{"compound": "amorphous InGaZnO4 (cooled at 3 K/ps)", "system": "O atom (bonded to 2 Ga and 1 Zn; 2.63 Å from the defect) at interstitial H (charge -1; as a hydroxyl; nearest metals Zn at 2.3 Å, Zn at 2.6 Å, Zn at 2.6 Å, In at 2.7 Å and Zn at 2.9 Å)", "method": "r²SCAN", "remark": "such values missed their lab check; a learned potential made the glass; metals trap two of the electrons, and in HSE06 such forms are almost never as stable as charge +1; includes a lasting rearrangement of the glass", "¹⁷O NMR quadrupolar coupling parameter C_Q [MHz]": 5.06, "EFG asymmetry parameter η": 0.71}